r²SCAN run on Cs₂Pb₂Se₄Sr (space group C2/m, monoclinic) finished: electron effective mass m* = 0.39 m0
GGA-PBEsol run on AuBaO₂ (space group C2/m, monoclinic), (110) surface plane, 14.7 Å thick film finished: surface energy = 1.02 J m⁻²
GGA-PBEsol run on BaPdTe (space group I41md), (110) surface, 11.4 Å film finished: surface energy = 0.58 J m⁻²
MACE-MPA-0 (machine-learned potential) run on Ni₄Si₂Zr₃ (space group P31m, trigonal), neutral point defect Ni(Zr), relative to the pure elements, supercell of 27 atoms finished: energy of formation = 2.17 eV
GGA-PBEsol run on CaRuPtSi2 (space group I-4m2), neutral Ru-on-Pt antisite, 25-atom cell, from the pure elements finished: energy of formation = 0.72 eV
GGA-PBEsol run on LaSi₂SrZn₂ (space group P3̄m1, trigonal) (remark: without LO-TO splitting) finished: highest Γ-point phonon frequency = 319 cm^-1
GGA-PBEsol run on Al₂As₃In (space group Pmn2₁, orthorhombic), (100) surface plane, 6.2 Å thick film finished: surface energy = 0.74 J m⁻²
HSE12 run on CrCs₂F₆, (110) thin film, approximately 13 Å thick, with H on the outermost F sites finished: net magnetic moment μ = 0.22 μB/atom
r²SCAN run on Au₃CuPd₂Sn₆ (space group C2/m, monoclinic), (110) surface plane, 12.3 Å thick film finished: surface energy = 0.87 J m⁻²
WC run on rutile O₂V finished: DOS within ~0.2 eV of E_F = 0.490 states/eV per atom, electron spin polarization in an energy window around E_F = 97.02 %, largest atomic spin magnetic moment = 1.014 μ_B
HSE run on HfYZn₂ (space group P4/mmm, tetragonal), point defect Hg(Zn), 1-in-16 replacement finished: energy of substitution = 0.00 eV
TASK run on HfSeH2 (space group R-3m), sheet, 2 layers finished: electron effective mass m* = 0.76 m0
r2SCAN+D3(BJ) run on AsB₅N₂P₂ (space group I4̄m2, tetragonal) finished: calculated largest gap near E_F = 0.457 eV, calculated ε(lowest unoccupied) − ε(highest occupied) = 0.457 eV
HSE run on ScHfTaO6 (space group P42nm), (100) surface, 4.8 Å film finished: calculated direct band gap = 5.667 eV
r²SCAN run on ordered In₀.₆Al₀.₄As₀.₂Sb₀.₈ (space group C2, monoclinic) finished: ΔE_f = -0.29 eV/atom
HSE run on Cr4AuGeC2 (space group P-6m2), (11-20) surface, 5.8 Å film finished: calculated E_gap = 0.00 eV
GGA-PBEsol run on GdCoSi3 (space group I4mm), (100) surface, 8.1 Å film finished: net magnetic moment μ = 1.37 μB/atom
r²SCAN run on C₂LaLiN₄ (space group P2₁/m, monoclinic), point defect Na(Li), 1-in-4 replacement finished: energy of substitution = 0.71 eV
GGA-PBEsol run on CoNi5In2 (space group I4/mmm) finished: calculated density = 9.653 g/cm3, ⟨d_NN⟩ = 2.604 Å, a-axis lattice constant = 5.221 Å, c lattice constant = 7.347 Å, average distance from Ni to its 12 nearest neighbors = 2.606 Å, average distance from Co to its 12 nearest neighbors = 2.606 Å
r2SCAN+D3(BJ) run on ordered Hf₀.₈Zr₀.₂Se₂ (space group C2/m, monoclinic) finished: calculated largest gap near E_F = 0.766 eV, calculated ε(lowest unoccupied) − ε(highest occupied) = 0.766 eV
DFT-LDA run on AlCuIrTi (space group F4̄3m, cubic) finished: DOS within ~0.2 eV of E_F = 0.844 states/eV per atom, Fermi velocity averaged over the Fermi surface = 2.687 10⁵ m/s
HSE run on Cu₄Ga₃O₈Sc (space group P2/m, monoclinic), point defect Al(Ga) (site 3 of 3), 1-in-6 replacement finished: calculated largest gap near E_F = 2.693 eV, calculated ε(lowest unoccupied) − ε(highest occupied) = 2.693 eV
SevenNet-0 (machine-learned potential) run on HfPt2O6 (space group P-31m) finished: elastic modulus C44 = 92.47 GPa, Poisson's ratio (Hill) = 0.356, v_L (polycrystal) = 5.157 km/s, transverse sound velocity v_t of the polycrystalline aggregate = 2.438 km/s, Debye temperature from elastic wave velocities = 360.3 K
r2SCAN+D3(BJ)-ATM run on HP-Bi₂O₃, point defect Pd(Bi) (5-fold site), 6.25% Pd-doped finished: M_tot per cell = 1 μ_B, largest atomic spin magnetic moment = 0.500 μ_B
r2SCAN+rVV10 run on cubic BaNbO₃, point defect Mn(Nb), 25% Mn-doped finished: DOS within ~0.4 eV of E_F = 0.203 states/eV per atom, electron spin polarization in an energy window around E_F = -47.64 %, M_tot per cell = 4 μ_B, largest atomic spin magnetic moment = 4.277 μ_B
vdW-DF-C09 run on N₄Ti₄V (space group I4/m, tetragonal), (001) surface plane, 8.4 Å thick film finished: calculated E_gap = 0.00 eV
r²SCAN run on AlIO₆Ra (space group P312, trigonal), neutral point defect Oᵢ, calculated in a cell of 27 atoms (remark: doubtful: the cell's symmetry or starting geometry may have kept it from a lower structure) finished: largest atomic shift in the host crystal = 0.079 Å
MACE-MPA-0 (machine-learned potential) run on I₃Ru (space group P6₃/mcm, hexagonal), neutral point defect Iᵢ, I-rich case, periodic cell with 24 atoms (remark: doubtful: it includes the strain energy of another functional's geometry) finished: energy of formation = 1.79 eV
GGA-PBEsol run on Ge₂LaMn₃ (space group P6₃/mmc, hexagonal), (101̄0) surface plane, 3.5 Å thick film finished: WF = 3.91 eV
PBEsol+D3(BJ) run on ordered Ga₀.₂Al₀.₈N (space group I4̄, tetragonal), (100) surface plane, 10.4 Å thick film finished: ionization potential = 5.69 eV
GGA-PBEsol run on β-CoHO₂, neutral point defect V(Co), calculated in a cell of 64 atoms (remark: doubtful: the moment doesn't fit the electron count, so bands are partly filled on this k-mesh) finished: M_tot per cell = 1.556 μ_B, largest atomic spin magnetic moment = 0.214 μ_B
r²SCAN run on Au₂Ba₅O₈ (space group I4/mmm, tetragonal), point defect Co(Au), 1-in-4 replacement finished: energy of substitution = -0.88 eV